First-principles data

Rb3CuI2 (space group Immm, #71) (+0.5% biaxial strain in the (001) plane) was studied in LDA+U, where its E_strain equals 0.148 meV/atom and its direction-averaged in-plane stress σip (positive for tension) equals 0.109 GPa.

Rb2In2PbSn (space group P4mm, #99) (+5.4% shear strain between [001] and [110]) was studied in DFT-LDA, where its E_strain equals 2.274 meV/atom and its τ equals 0.416 GPa.